DFT results

formula & system & method & remark & C_Q(¹¹⁵In) [MHz] & η$_Q$ \\
\hline
low-density amorphous structure of InGaZnO$_4$ at 5.24 grams per cubic centimetre & In atom (bonded to 5 O at 2.05 to 2.35 Å), defect-free, quenched sample 3 & DFT-r2SCAN & such values missed their lab check, which had only other elements; a learned potential made the glass & 113 & 0.68 \\